| Compound | Case | Method | Length of the new Si-C bond in the product [Å] | Length of the new Cl-Si bond in the product [Å] |
|---|---|---|---|---|
| stepped 4H-SiC(0001) surface with bilayer steps, H-terminated except at the reaction site | reaction SiH3Cl(g) → SiH3* + Cl* (dissociative adsorption; SiH3 goes to the C atom and Cl to the Si atom) at an atom of a step's edge and a top atom bonded to it (bare C and bare Si), 2.62 nm² cell | r2SCAN+rVV10 | 1.92 | 2.08 |